According to r²SCAN, P substituting for Cu at the metastable Σ5 (310)[001] symmetric tilt grain boundary in θ-CuAl2 (solute on the roomiest Cu site, 0.91 nm² of boundary per solute atom) (remark: not checked against measurements; the solute relaxes over 1 Å off that site) has a ΔE_seg from a substitutional site in bulk CuAl2 (negative = attractive) of -0.88 eV.